Calculations on the gas-phase reaction WOCl4(NCMe) → WOCl4 + MeCN (NCMe: acetonitrile) with a collision-limit estimate on ωB97M(2)//PBE0-D3(BJ) (remark: not checked against measurements) yield a maximum possible log10 k∞ at 200 °C, k∞ in s⁻¹ of 9.2, a maximum possible log10 k∞ at 300 °C, k∞ in s⁻¹ of 10.5 and a maximum possible log10 k∞ at 400 °C, k∞ in s⁻¹ of 11.5.
Calculations on an In atom (bonded to 5 O; 3.08 Å from the defect) at interstitial H (charge -1; as H on metal; nearest metals Ga at 1.7 Å, In at 1.9 Å, Zn at 2.7 Å, In at 3.1 Å and Zn at 3.2 Å) in a-In–Ga–Zn–O with cation ratio In:Ga:Zn = 1:1:2 with r²SCAN (remark: not checked against measurements; a learned potential made the glass; usually not the lowest form at this charge; without the cell's charged background, about 0.2 eV higher per unit of positive charge; with the core hole its sign may differ) yield an initial-state chemical shift of the In 1s binding energy from its mean in the defect-free film of 0.18 eV and an initial-state contribution to the In 1s binding energy shift, referenced to the same atom with no defect present of 0.02 eV.
Calculations on germanium (Ge) (Fd-3m) (in shear on (001) along [110], other stresses relaxed) with HSE06 on r2SCAN geometries (remark: the same calculation in r2SCAN missed its lab check; a rough estimate, from a coarse k-mesh) yield an ideal shear strength τ_max (estimated at the strain where the r2SCAN stress peaks) of 12.9 GPa.
With ωB97M-V/SMD//B3LYP-D4 with 12 explicit outer waters plus a DLPNO-CCSD(T) correction found without them, we obtain for the aqueous equilibrium [VO(OH)3] + C2H5NO2 ⇌ [VO2(C2H4NO2)(H2O)] + H2O (ligand, in any protonation state: glycinate) (remark: not checked against measurements, and ωB97M-V/SMD's mean absolute error on binding constants is 1.8 log units; a large T1 diagnostic) a log10(Keq) at T = 25 °C of 9.2.